Crystal  Space group  System  Functional  Result
TiMnRhGe  F-43m  +1.6% (001) biaxial strain  GGA-PBEsol  ΔE vs. the undeformed cell 7.700 meV/atom; direction-averaged in-plane stress σ_ip (positive for tension) 6.188 GPa
LiSnBr3  P21/m  shear strain of +2.25% between the [100] and [010] directions  CHGNet 0.3.0 (machine-learned potential)  ΔE vs. the undeformed cell 0.047 meV/atom; shear component of the stress tensor 0.020 GPa
Hf2RuCu  Fm-3m  under uniaxial strain of -0.8% in the [110] direction  PET-OMAD-S (machine-learned potential)  ΔE vs. the undeformed cell 0.427 meV/atom; uniaxial stress (+ tensile, − compressive) -1.041 GPa
ScInGaN3  P3m1  +1.5% uniaxial strain along [0001], other dimensions held  GGA-PBEsol  ΔE vs. the undeformed cell 2.965 meV/atom; uniaxial stress (+ tensile, − compressive) 5.834 GPa
Ga2Se2S  Cm  -3% (100) biaxial strain  PET-OMAD-S+D3(BJ) (machine-learned potential)  ΔE vs. the undeformed cell 18.21 meV/atom; direction-averaged in-plane stress σ_ip (positive for tension) -4.779 GPa
CdPb2S3  Immm  +1.6% biaxial strain in the (001) plane  GGA-PBEsol  ΔE vs. the undeformed cell 4.176 meV/atom; direction-averaged in-plane stress σ_ip (positive for tension) 1.737 GPa
ZnSiN2 (zinc silicon nitride)  R-3m  under uniaxial strain of +1% in the [0001] direction  GGA-PBEsol  ΔE vs. the undeformed cell 1.073 meV/atom; uniaxial stress (+ tensile, − compressive) 4.644 GPa
ordered CdSe0.2Te0.8  R3m  -2% (0001) biaxial strain  r²SCAN  ΔE vs. the undeformed cell 6.332 meV/atom; direction-averaged in-plane stress σ_ip (positive for tension) -1.522 GPa